Computed values

formula & symmetry & theory & remark & result & experiment \\
\hline
tetragonal TiV2C & P4/nmm, tetragonal & r2SCAN meta-GGA & - & density ρ 5.49 g cm⁻³; formation energy ΔE_cp relative to the most competing phases 29 meV/atom; E_coh per atom 5.90 eV atom⁻¹; total density of states (TDOS) at E_F 0.67 per eV per atom & - \\
cubic RbCl(110) on top of orthorhombic Sc2Te3(001) & - & r2SCAN+rVV10 & - & work of separation 0.511 J m⁻²; shortest nearest-neighbor distance across the interface 2.44 Å; dipole potential step across the interface -1.85 eV & - \\
cubic BaSe(100) on top of cubic BaS(100), coincidence cell 2 & - & r2SCAN+rVV10 with HSE06 band edges & - & valence-band edge of BaSe above that of BaS 0.488 eV; conduction-band edge of BaSe above that of BaS 0.0901 eV & - \\
GaAs/ZnSe0.75Te0.25 (substrate: GaAs(110)) & - & HSE06+SOC & this method failed a lab check: barrier for electrons & conduction-band edge of ZnSe0.75Te0.25 above that of GaAs 0.168 eV & - \\
R-3c Al2O3(01-12) on P212121 ZnO2H2(001) & - & r2SCAN+rVV10 & - & work of separation 2.09 J m⁻²; shortest nearest-neighbor distance across the interface 1.86 Å; dipole potential step across the interface 0.547 eV & - \\
rock-salt zirconium nitride & Fm-3m, cubic & r2SCAN meta-GGA & - & density ρ 7.25 g cm⁻³; formation energy ΔE_cp relative to the most competing phases 16 meV/atom; E_coh per atom 7.18 eV atom⁻¹; total density of states (TDOS) at E_F 0.32 per eV per atom & density 7.349 g/cm³ (NaCl type, X-ray density), cohesive energy 7.25 eV per atom (NaCl type) \\
trigonal HfS2(0001) on top of monoclinic SrSiO3(10-1) & - & r2SCAN+rVV10 & - & work of separation 0.548 J m⁻²; shortest nearest-neighbor distance across the interface 2.08 Å; dipole potential step across the interface 1.26 eV & - \\
tetragonal TaTe4(100) on top of rock-salt TmN(100) & - & r2SCAN+rVV10 & this method failed a lab check: work of separation & work of separation 0.598 J m⁻² & - \\
cubic MnO(100) on top of orthorhombic Sc2S3(001) & - & r2SCAN+rVV10 & - & work of separation 1.12 J m⁻²; shortest nearest-neighbor distance across the interface 2.02 Å; dipole potential step across the interface -1.04 eV & - \\
cubic ZnSe(110) on top of monoclinic BaTi2O5(10-1) & - & r2SCAN+rVV10 & - & work of separation 0.870 J m⁻²; shortest nearest-neighbor distance across the interface 1.98 Å; dipole potential step across the interface 0.626 eV & - \\
Fm-3m MgO(100) on F-43m GaAs(110) & - & r2SCAN+rVV10 & - & work of separation 0.301 J m⁻²; shortest nearest-neighbor distance across the interface 3.05 Å; dipole potential step across the interface -0.102 eV & - \\
hexagonal MoTe2(0001) on top of tetragonal ZrO2(101) & - & r2SCAN+rVV10 with HSE06 band edges & - & valence-band edge of MoTe2 above that of ZrO2 2.55 eV; conduction-band edge of MoTe2 above that of ZrO2 -1.93 eV & - \\